Calculated properties

1. Mn2FePb (space group P4/mmm): PBEsol volume 14.6 Å³ per atom
2. InGa4P3Sb2 (space group R3m), -1.5% biaxial strain in the (0001) plane: r²SCAN+D3(BJ)-ATM E_strained − E_unstrained 5.316 meV atom⁻¹, average in-plane stress (tensile positive) -2.384 GPa
3. RbK4AuAs2 (space group R-3m): HISS calculated direct gap Eg,dir 1.986 eV
4. Y3In (space group P4/mmm): r2SCAN volume 30.3 Å³ per atom
5. MgScZr2 (space group Pmm2): HSE06 (remark: doubtful: it includes the strain energy of another functional's geometry) formation energy per atom 0.04 eV/atom
6. Sc4HfNbCo6 (space group I4/mmm): r²SCAN+rVV10 (remark: doubtful: it includes the strain energy of another functional's geometry) formation energy per atom -0.33 eV/atom
7. BaAuZn2Si (space group I4mm): PBEsol room-temperature resistivity 17.9 μΩ·cm
8. Mg4RhPd2Au (space group R-3m), -2% uniaxial strain along [0001]: r²SCAN+SOC volume 15.6 Å³ per atom